{"formula": "Bi1 O6 Pb2 Sc1", "sg": "Fm-3m", "case": "fixed Pb2ScNbO6 cell", "xc": "hybrid DFT (HSE06)", "theoretical band-gap energy [eV]": 3.72}